{"formula": "bcc sodium", "case": "P = 4 GPa", "experiment": "Na (Im-3m) at ambient pressure: plasma energy = 5.91 eV (from optical plasma edge, core polarisation neglected)", "xc": "PW91", "density of states within about 0.2 eV of the Fermi energy [states/eV per atom]": 0.380, "avg. Fermi velocity v_F [10⁵ m/s]": 11.74, "direction-averaged Drude plasma frequency [eV]": 6.950, "product of resistivity and electron mean free path, averaged over directions [10⁻¹⁶ Ω m²]": 11.56}